With GGA-PBEsol, we obtain for Be1 Hg5 Se4 Te2 (P3m1) a lowest optical-branch frequency at the BZ center (negative for an imaginary mode) of 14.12 1/cm. Calculations on ordered Ga0.8Al0.2As (Imm2) with r²SCAN yield an average volume per atom of 23 Å^3/atom. Calculations on SrCaAu2Ga2 (P-3m1) (+0.75% uniaxial strain along [1-100]) with HISS yield an average volume per atom of 23 Å^3/atom. With SOGGA, we obtain for NiCu2Sn2 (P-6m2) (on the lattice of PdCu2Sn2) an electronic density of states near the Fermi level (within about 0.2 eV) of 0.319 states/eV per atom. With GGA-PBEsol, we obtain for K2 Li2 Se1 Te1 (Pmc2_1) an average volume per atom of 26 Å^3/atom. Calculations on delafossite LaCuO2 (R-3m) (+3% uniaxial strain along [11-20], other dimensions held) with r²SCAN yield a lowest optical-branch frequency at the BZ center (negative for an imaginary mode) of 108.8 1/cm. With MACE-MPA-0+D3(BJ) (machine-learned potential), we obtain for sodium triniobate (NaNb3O8) (C2/c) a ΔH_f of -2.7 eV per atom. Calculations on BeCN2 (I-4m2) (-2% uniaxial strain along [001]) with r²SCAN yield a cell parameter a of 2.995 angstrom, a c lattice constant of 8.416 angstrom, a theoretical density of 2.158 g/cc, a ⟨d_NN⟩ of 1.350 angstrom, a shortest bond length from C to its first coordination sphere of 1.220 angstrom and a maximum distance from C to its first-shell neighbors of 1.220 angstrom. With GGA-PBEsol, we obtain for CsRbLi3Br5 (Cm) a transverse sound velocity v_t of the polycrystalline aggregate of 1.501 km s⁻¹ and a Debye temperature (elastic) of 161.8 K. Calculations on Ag2 Cu1 (P4/nmm) with OFR2 yield a computed energy gap of 0.0 eV. With rSCAN, we obtain for Ba2 Ca1 Pb1 Te4 (P2/m) (remark: doubtful) a directionally averaged hole effective mass (harmonic mean) of 0.621 m0. With WC, we obtain for C1 Ga1 La3 (Pm-3m) an electronic density of states near the Fermi level (within about 0.2 eV) of 0.778 states/eV per atom. Calculations on Mg1 P1 Zr3 (Pm-3m) with GGA-PBEsol yield an electronic density of states near the Fermi level (within about 0.2 eV) of 0.665 states/eV per atom, a Hill shear modulus of 54.05 GPa, a Hill-averaged Young's modulus of 137.5 GPa, an elastic constant C11 of 247.5 GPa, an elastic constant C12 of 27.00 GPa and an elastic constant C44 of 32.06 GPa. With r2SCAN+SOC, we obtain for Cu3 Hf1 Se4 (P-43m) a ΔH_f of -0.6 eV per atom. With GGA-PBEsol, we obtain for Ba2Sr3Pd (Immm) (-1.6% biaxial strain in the (001) plane) (remark: without LO-TO splitting) a highest phonon wavenumber at q = 0 (without LO–TO splitting) of 152 1/cm. With PET-OMAD-S (machine-learned potential), we obtain for Ba1 Te4 Tl2 (P4/nbm) a ΔH_f of -0.5 eV per atom.